| Formula | Symmetry | System | Method | Electron band mass [m_e] |
|---|---|---|---|---|
| AsO<sub>4</sub>Ta | Cmmm, No. 65 | at 4.5 GPa | LDA | 0.28 |